First-principles data

| Formula | System | Theory | Remark | Result |
|---|---|---|---|---|
| TiN(100) (clean surface) | reaction [C4H9O3P]H* + Hf(NMe2)4 → [C4H9O3P]Hf(NMe2)3* + HNMe2 (Hf(NMe2)4 = tetrakis(dimethylamido)hafnium) at a full inhibitor layer of butylphosphonic acid (bound by BuPO3H2 → PC4H10O3* + ½ H2; 5.6 per nm²), less one molecule per cell,, 1.78 nm² surface unit cell, gas-phase pressure of 10 Pa | transition-state theory on rev-vdW-DF2//r2SCAN+rVV10 | not checked against measurements; an unconfirmed saddle; with estimated vibrations | log10 of the net rate per site in s⁻¹, ignoring competing reactions (150 °C) -25.1; log10 of the net rate per site in s⁻¹, ignoring competing reactions (250 °C) -21.7; log10 of the net rate per site in s⁻¹, ignoring competing reactions (350 °C) -19.4 |
| OH-terminated amorphous SiO2 (4.1 OH nm⁻²) | reaction [C2H3O2]* + Ru(tmm)(CO)3 → [C2H3O2]Ru(tmm)(CO)2* + CO (Ru(tmm)(CO)3 = tricarbonyl(trimethylenemethane)ruthenium) at a full inhibitor layer of acetic acid (bound by AcOH + OH* → C2H3O2* + H2O; 3.4 per nm²), less one molecule per cell,, 1.45 nm² surface unit cell, gas-phase pressure of 10 Pa | transition-state theory on optB88-vdW//r2SCAN+rVV10 | not checked against measurements; an unconfirmed saddle; one patch of a glass that a learned potential made; the slab has a lower form; with estimated vibrations | log10 of the net rate per site in s⁻¹, ignoring competing reactions (150 °C) -14.3; log10 of the net rate per site in s⁻¹, ignoring competing reactions (250 °C) -11.8; log10 of the net rate per site in s⁻¹, ignoring competing reactions (350 °C) -10.1 |
| amorphous Si3N4 with 4.3 NH2 and 4.3 NH per nm² | reaction Ru(C6H6)(chd) → Ru(C6H6)* + chd (Ru(C6H6)(chd) = (benzene)(1,3-cyclohexadiene)ruthenium) at a full inhibitor layer of acetylacetone (enol) (bound by Hacac + NH2* → C5H7O2* + NH3; 3.4 per nm²), less one molecule per cell,, 1.16 nm² cell, gas at 10 Pa | transition-state theory on rev-vdW-DF2//r2SCAN+rVV10 | not checked against measurements; a spectator ligand has slipped on or left its metal; from a constrained structure, not a true saddle; its edge-sharing tetrahedra may be unusually reactive; one patch of a glass that a learned potential made; the slab has a lower form; the true top may be higher; with estimated vibrations | log10 of the net rate per site in s⁻¹, ignoring competing reactions (150 °C) -37.2; log10 of the net rate per site in s⁻¹, ignoring competing reactions (250 °C) -30.2; log10 of the net rate per site in s⁻¹, ignoring competing reactions (350 °C) -25.5 |
| clean Cu(111) | reaction HfCp(NMe2)3 → Hf(C5H5)(NMe2)2* + NMe2* (HfCp(NMe2)3 = (cyclopentadienyl)tris(dimethylamido)hafnium) at a full inhibitor layer of butyl(dimethylamino)dimethylsilane (bound by SiMe2(nBu)(NMe2) → SiC8H20N* + ½ H2; 1.3 per nm²), less one molecule per cell,, 1.48 nm² surface unit cell, gas-phase pressure of 10 Pa | transition-state theory on rev-vdW-DF2//r2SCAN+rVV10 | not checked against measurements; the inhibitors move aside, over an unknown barrier; the product can fall back, so it assumes a further step that takes 1 s; with estimated vibrations | log10 of the net rate per site in s⁻¹, ignoring competing reactions (150 °C) -8.2; log10 of the net rate per site in s⁻¹, ignoring competing reactions (250 °C) -9.9; log10 of the net rate per site in s⁻¹, ignoring competing reactions (350 °C) -11.1 |
| clean Mo(110) | reaction MoO2(acac)2 → MoO2(acac)2* (between the inhibitors; MoO2(acac)2 = bis(acetylacetonato)dioxomolybdenum) at a full inhibitor layer of bis(dimethylamino)dimethylsilane (bound by SiMe2(NMe2)2 → SiC6H17N2* + ½ H2; 2.0 per nm²), 1.54 nm² surface unit cell, gas-phase pressure of 10 Pa | transition-state theory on rev-vdW-DF2//r2SCAN+rVV10 | not checked against measurements; from a constrained structure, not a true saddle; the adsorbed precursor is ionized, so this holds only at about one per cell; the inhibitors move aside, over an unknown barrier; the top may be a constrained point on the way into the layer; with estimated vibrations | log10 of the net rate per site in s⁻¹, ignoring competing reactions (150 °C) -8.3; log10 of the net rate per site in s⁻¹, ignoring competing reactions (250 °C) -7.2; log10 of the net rate per site in s⁻¹, ignoring competing reactions (350 °C) -7.7 |
| OH-terminated amorphous Ta2O5 (4.7 OH nm⁻²) | reaction [C5H7O2]* + Ru(tmm)(CO)3 → [C5H7O2]Ru(tmm)(CO)2* + CO (Ru(tmm)(CO)3 = tricarbonyl(trimethylenemethane)ruthenium) at a full inhibitor layer of acetylacetone (enol) (bound by Hacac + OH* → C5H7O2* + H2O; 3.1 per nm²), less one molecule per cell,, 1.27 nm² surface unit cell, gas-phase pressure of 10 Pa | transition-state theory on HSE06-D3(BJ)//r2SCAN+rVV10 | not checked against measurements; one patch of a glass that a learned potential made; the slab has a lower form; with estimated vibrations | log10 of the net rate per site in s⁻¹, ignoring competing reactions (150 °C) -11.5; log10 of the net rate per site in s⁻¹, ignoring competing reactions (250 °C) -9.2; log10 of the net rate per site in s⁻¹, ignoring competing reactions (350 °C) -7.7 |
| Cu2O(100) with 5.6 bridging OH per nm² (a model of copper's native oxide) | reaction Ru(cymene)(chd) → C16H21Ru* + H* (by C-H scission; Ru(cymene)(chd) = (1,3-cyclohexadiene)(p-cymene)ruthenium), 1.43 nm² cell, gas at 10 Pa | transition-state theory on rev-vdW-DF2//r2SCAN+rVV10 | this method missed its lab check on sticking probabilities; a by-product's leaving isn't counted; a lower path may exist; crowded by its periodic images; the product can fall back, so it assumes a further step that takes 1 s; with estimated vibrations | log10 of the net rate per site in s⁻¹, ignoring competing reactions (150 °C) -22.0; log10 of the net rate per site in s⁻¹, ignoring competing reactions (250 °C) -20.9; log10 of the net rate per site in s⁻¹, ignoring competing reactions (350 °C) -20.2; log10 of the net rate per site in s⁻¹, ignoring competing reactions (450 °C) -19.7 |
| clean W(110) | reaction [C4H9N]H* + HfCl4 → [C4H9N]HfCl3* + HCl at a full inhibitor layer of butylamine (bound by BuNH2 → C4H10N* + ½ H2; 6.1 per nm²), less one molecule per cell,, 1.48 nm² surface unit cell, gas-phase pressure of 10 Pa | transition-state theory on optB88-vdW//r2SCAN+rVV10 | not checked against measurements; from a constrained structure, not a true saddle; the separated products may be too high; the top may be a constrained point on the way into the layer; with estimated vibrations | log10 of the net rate per site in s⁻¹, ignoring competing reactions (150 °C) -24.0; log10 of the net rate per site in s⁻¹, ignoring competing reactions (250 °C) -19.7; log10 of the net rate per site in s⁻¹, ignoring competing reactions (350 °C) -16.7 |
| W native oxide, modeled as a-WO3 with 4.1 OH/nm² | reaction Hf(NMe2)4 → HfC8H24N4(H2)* (in which the surface's O-H bond parts, with what it took from the surface in brackets; Hf(NMe2)4 = tetrakis(dimethylamido)hafnium), 1.46 nm² surface unit cell, gas-phase pressure of 10 Pa | transition-state theory on HSE06-D3(BJ)//r2SCAN+rVV10 | r2SCAN+rVV10 missed its lab check on sticking probabilities; no saddle was found; one patch of a glass that a learned potential made; the product can fall back, so it assumes a further step that takes 1 s | log10 of the net rate per site in s⁻¹, ignoring competing reactions (150 °C) 4.1; log10 of the net rate per site in s⁻¹, ignoring competing reactions (250 °C) 4.1; log10 of the net rate per site in s⁻¹, ignoring competing reactions (350 °C) 4.0; log10 of the net rate per site in s⁻¹, ignoring competing reactions (450 °C) 4.0 |
| OH-terminated amorphous Al2O3 (7.2 OH nm⁻²) | reaction O-H* + Hf(NMe2)4 → O-Hf(NMe2)3* + HNMe2 (Hf(NMe2)4 = tetrakis(dimethylamido)hafnium) at a full inhibitor layer of (dimethylamino)trimethylsilane (bound by SiMe3(NMe2) + H* → SiC3H9* + C2H7N; 2.7 per nm²), 1.11 nm² surface unit cell, gas-phase pressure of 10 Pa | transition-state theory on r2SCAN+rVV10 | not checked against measurements; one patch of a glass that a learned potential made; the slab has a lower form; with estimated vibrations | log10 of the net rate per site in s⁻¹, ignoring competing reactions (150 °C) -20.0; log10 of the net rate per site in s⁻¹, ignoring competing reactions (250 °C) -17.2; log10 of the net rate per site in s⁻¹, ignoring competing reactions (350 °C) -15.3 |
| hydroxylated m-ZrO2(-111) with 4.5 × 10¹⁴ bridging OH/cm² | reaction Zr(NMe2)4 → Zr(NMe2)3* + NMe2* (with further changes of bonds; Zr(NMe2)4 = tetrakis(dimethylamido)zirconium), 1.33 nm² surface unit cell, gas-phase pressure of 10 Pa | transition-state theory on optB88-vdW//r2SCAN+rVV10 | r2SCAN+rVV10 missed its lab check on sticking probabilities; a lower path may exist; includes a rearrangement of the surface; other bonds change too; with estimated vibrations | log10 of the net rate per site in s⁻¹, ignoring competing reactions (150 °C) -3.1; log10 of the net rate per site in s⁻¹, ignoring competing reactions (250 °C) 0.1; log10 of the net rate per site in s⁻¹, ignoring competing reactions (350 °C) 2.0; log10 of the net rate per site in s⁻¹, ignoring competing reactions (450 °C) 1.0 |
| clean Ru(0001) | reaction HfCp(NMe2)3 → Hf(C5H5)(NMe2)2* + NMe2* (HfCp(NMe2)3 = (cyclopentadienyl)tris(dimethylamido)hafnium) at a full inhibitor layer of thiophene (bound by thiophene → C4H4S*; 2.5 per nm²), less one molecule per cell,, 1.57 nm² surface unit cell, gas-phase pressure of 10 Pa | transition-state theory on rev-vdW-DF2//r2SCAN+rVV10 | not checked against measurements; no saddle was found; the product can fall back, so it assumes a further step that takes 1 s; the products lie above the transition state; with estimated vibrations | log10 of the net rate per site in s⁻¹, ignoring competing reactions (150 °C) -19.0; log10 of the net rate per site in s⁻¹, ignoring competing reactions (250 °C) -19.3; log10 of the net rate per site in s⁻¹, ignoring competing reactions (350 °C) -19.4 |
| bare C54-TiSi2(001) slab | reaction [C2H3O2]* + Hf(NMe2)4 → NMe2* + [C2H3O2]Hf(NMe2)3* (Hf(NMe2)4 = tetrakis(dimethylamido)hafnium) at a full inhibitor layer of acetic acid (bound by AcOH → C2H3O2* + H*; 3.2 per nm²), 1.57 nm² surface unit cell, gas-phase pressure of 10 Pa | transition-state theory on optB88-vdW//r2SCAN+rVV10 | not checked against measurements; from a constrained structure, not a true saddle; the product can fall back, so it assumes a further step that takes 1 s; the slab has a lower form; with estimated vibrations | log10 of the net rate per site in s⁻¹, ignoring competing reactions (150 °C) -14.6; log10 of the net rate per site in s⁻¹, ignoring competing reactions (250 °C) -15.7; log10 of the net rate per site in s⁻¹, ignoring competing reactions (350 °C) -16.4 |
| OH-terminated amorphous HfO2 (6.7 OH nm⁻²) | reaction O-H* + HfCp(OMe)3 → O-Hf(OMe)3* + CpH (HfCp(OMe)3 = (cyclopentadienyl)trimethoxohafnium) at a full inhibitor layer of bis(dimethylamino)dimethylsilane (bound by SiMe2(NMe2)2 + H* → SiC4H12N* + C2H7N; 1.7 per nm²), 1.19 nm² surface unit cell, gas-phase pressure of 10 Pa | transition-state theory on r2SCAN+rVV10 | not checked against measurements; one patch of a glass that a learned potential made; with estimated vibrations | log10 of the net rate per site in s⁻¹, ignoring competing reactions (150 °C) -8.9; log10 of the net rate per site in s⁻¹, ignoring competing reactions (250 °C) -8.7; log10 of the net rate per site in s⁻¹, ignoring competing reactions (350 °C) -8.5 |
| clean Co(0001) | reaction [C5H14NSi]* + Hf(NMe2)4 → NMe2* + [C5H14NSi]Hf(NMe2)3* (Hf(NMe2)4 = tetrakis(dimethylamido)hafnium) at a full inhibitor layer of (dimethylamino)trimethylsilane (bound by SiMe3(NMe2) → SiC5H14N* + ½ H2; 2.0 per nm²), 1.47 nm² surface unit cell, gas-phase pressure of 10 Pa | transition-state theory on optB88-vdW//r2SCAN+rVV10 | not checked against measurements; a structure isn't fully relaxed; from a constrained structure, not a true saddle; the final products' energy is unknown; with estimated vibrations | log10 of the net rate per site in s⁻¹, ignoring competing reactions (150 °C) -20.9; log10 of the net rate per site in s⁻¹, ignoring competing reactions (250 °C) -17.9; log10 of the net rate per site in s⁻¹, ignoring competing reactions (350 °C) -15.9 |
| AlN(0001) surface terminated by NH2 on three quarters of the top Al and by NH3 on the remaining quarter | reaction N-H* + Mo(cht)(CO)3 → N-Mo(CO)3(cht·H)* (Mo(cht)(CO)3 = tricarbonyl(cycloheptatriene)molybdenum), 1.00 nm² surface unit cell, gas-phase pressure of 10 Pa | transition-state theory on optB88-vdW//r2SCAN+rVV10 | r2SCAN+rVV10 missed its lab check on sticking probabilities; the polar slab has an unscreened field; the product can fall back, so it assumes a further step that takes 1 s; with estimated vibrations | log10 of the net rate per site in s⁻¹, ignoring competing reactions (150 °C) -26.5; log10 of the net rate per site in s⁻¹, ignoring competing reactions (250 °C) -24.1; log10 of the net rate per site in s⁻¹, ignoring competing reactions (350 °C) -22.5; log10 of the net rate per site in s⁻¹, ignoring competing reactions (450 °C) -21.3 |
| H-capped silicon (100)-(2×1) surface, one H on each atom of the dimers | reaction Si-H* + Mo(cht)(CO)3 → Si-Mo(CO)3(cht·H)* (Mo(cht)(CO)3 = tricarbonyl(cycloheptatriene)molybdenum), 1.18 nm² surface unit cell, gas-phase pressure of 10 Pa | transition-state theory on r2SCAN+rVV10 | this method missed its lab check on sticking probabilities; the product can fall back, so it assumes a further step that takes 1 s | log10 of the net rate per site in s⁻¹, ignoring competing reactions (150 °C) -13.0; log10 of the net rate per site in s⁻¹, ignoring competing reactions (250 °C) -13.3; log10 of the net rate per site in s⁻¹, ignoring competing reactions (350 °C) -13.5; log10 of the net rate per site in s⁻¹, ignoring competing reactions (450 °C) -13.6 |
| clean Pt(111) | reaction [C5H14NSi]* + HfCl4 → Cl* + [C5H14NSi]HfCl3* at a full inhibitor layer of (dimethylamino)trimethylsilane (bound by SiMe3(NMe2) → SiC5H14N* + ½ H2; 1.8 per nm²), 1.67 nm² surface unit cell, gas-phase pressure of 10 Pa | transition-state theory on optB88-vdW//r2SCAN+rVV10 | not checked against measurements; from a constrained structure, not a true saddle; the product can fall back, so it assumes a further step that takes 1 s; the top may be a constrained point on the way into the layer; with estimated vibrations | log10 of the net rate per site in s⁻¹, ignoring competing reactions (150 °C) -4.6; log10 of the net rate per site in s⁻¹, ignoring competing reactions (250 °C) -6.1; log10 of the net rate per site in s⁻¹, ignoring competing reactions (350 °C) -7.1 |
| NiAl(110) (clean surface) | reaction [C6H6N]* + HfCl4 → Cl* + [C6H6N]HfCl3 at a full inhibitor layer of aniline (bound by aniline → C6H6N* + ½ H2; 4.3 per nm²), less one molecule per cell,, 0.92 nm² surface unit cell, gas-phase pressure of 10 Pa | transition-state theory on r2SCAN+rVV10 | not checked against measurements; from a constrained structure, not a true saddle; with estimated vibrations | log10 of the net rate per site in s⁻¹, ignoring competing reactions (150 °C) 0.9; log10 of the net rate per site in s⁻¹, ignoring competing reactions (250 °C) 0.8; log10 of the net rate per site in s⁻¹, ignoring competing reactions (350 °C) 0.8 |
| OH-terminated amorphous TiO2 (4.1 OH nm⁻²) | reaction [C4H12NSi]* + Ru(tmm)(CO)3 → [C4H12NSi]Ru(tmm)(CO)2* + CO (Ru(tmm)(CO)3 = tricarbonyl(trimethylenemethane)ruthenium) at a full inhibitor layer of bis(dimethylamino)dimethylsilane (bound by SiMe2(NMe2)2 + H* → SiC4H12N* + C2H7N; 2.0 per nm²), less one molecule per cell,, 1.46 nm² surface unit cell, gas-phase pressure of 10 Pa | transition-state theory on rev-vdW-DF2//r2SCAN+rVV10 | not checked against measurements; an unconfirmed saddle; one patch of a glass that a learned potential made; with estimated vibrations | log10 of the net rate per site in s⁻¹, ignoring competing reactions (150 °C) -20.2; log10 of the net rate per site in s⁻¹, ignoring competing reactions (250 °C) -16.5; log10 of the net rate per site in s⁻¹, ignoring competing reactions (350 °C) -14.0 |